DFT results

- BP(110) grown on BaSiN2(010): r2SCAN+rVV10 with HSE06 band edges valence band discontinuity ΔE_v (positive if higher in BP) -0.660 eV, conduction band discontinuity ΔE_c (positive if higher in BP) -2.85 eV